DFT results

moissanite-6H (SiC), started as P63mc; r²SCAN (remark: doubtful: it includes the strain energy of another functional's geometry); structural energy difference relative to the P3m1 form -0.33 meV atom⁻¹